Calculated properties

[hybrid DFT (HSE06)] Ba3LaIr2O9 (barium lanthanum iridium oxide) (C2/c): calculated min. direct gap = 0.39 eV